DFT results

When Pb2ZrSnO6 (P4/mmm) is calculated with GGA-PBEsol, the formation energy per atom is -1.98 eV atom⁻¹.

We ran r²SCAN on RuNi3Al4 (P4/mmm) and found that its formation energy per atom is -0.70 eV atom⁻¹.